Computed values

According to RPBE, the cubic BiPdS(100) surface (P213) has an E_ad of O using RPBE of 1.83 eV, an E_ads of OOH (RPBE) of 3.96 eV and a RPBE-calculated ΔE_ads(O) − ΔE_ads(OOH) of -2.13 eV.
At the r2SCAN+rVV10 level, the cubic As5Se8(110) surface (F-43m) shows a vacuum work function of 4.88 eV.